Computed values

formula & system & functional & remark & result \\
\hline
free-standing ZrO$_2$ slab (parent phase: polar orthorhombic Pca21, orientation: (101), cation layers: 8) & 1 N on O sites at the positive face and as many added H⁺ at the negative face per 37 Å² cell, polar c axis & r2SCAN+rVV10 & not checked against measurements; sensitive to the arrangement of H; the k-mesh can miss a band edge & electron affinity of the P+ face measured from the bulk E$_C$ 2.09 eV; electron affinity of the P− face measured from the bulk E$_C$ 1.64 eV \\
M-phase (P21/c) Hf$_{0.5}$Zr$_{0.5}$O$_2$ (100) film with 6 layers of metal ions and vacuum on both sides & Hf planes alternating with Zr planes, each surface with 2 excess O bound as peroxo species per 27 Å² cell & r2SCAN+rVV10 & not checked against measurements; the k-mesh can miss a band edge & electron affinity from the bulk CBM, averaged over both surfaces 4.95 eV \\
a free-standing (110) film of 5 cation layers cut from polar orthorhombic (Pca21) HfO2 & polar axis c, bare & r2SCAN+rVV10 & not checked against measurements; the k-mesh can miss a band edge & EA (bulk band edge, higher-vacuum-level surface) 1.33 eV; χ (bulk CBM, lower-E$_{vac}$ side) 1.24 eV \\
a free-standing (110) film of 8 cation layers cut from cubic (fluorite, Fm-3m) CeO2 & with 2 × (O replaced by NH) on each face per 42 Å² cell & r2SCAN+rVV10 & not checked against measurements; sensitive to the arrangement of H; the k-mesh can miss a band edge & electron affinity from the bulk CBM, averaged over both surfaces 3.33 eV \\
freestanding (100)-oriented film of rocksalt MgO (Fm-3m, 7 cation layers thick) & uncovered surfaces, 3×3 periodic cell & r2SCAN+rVV10 & not checked against measurements; the k-mesh can miss a band edge & electron affinity from the bulk CBM, averaged over both surfaces -0.29 eV \\
a free-standing (210) film of 3 cation layers cut from brookite (Pbca) TiO2 & indexed on a 9.2 × 5.4 × 5.1 Å cell, bare & one-shot HSE06 on r2SCAN+rVV10 orbitals and geometries & not checked against measurements; one-shot gaps come out too wide in this compound; the k-mesh can miss a band edge & electron affinity from the bulk CBM, averaged over both surfaces 3.98 eV \\